Simulation summary

compound, space group, method, volume [Å³ per atom]
Y4InGaN6, P2/m, r2SCAN, 13.4
NbCu3, P4/mmm, PET-OMAD-S (machine-learned potential), 13.0
PtRu2Hf3, "P4/mmm, No. 123", PET-OMat-S (machine-learned potential), 17.5
Al3Co5, "Im-3m, No. 229", PBEsol, 11.1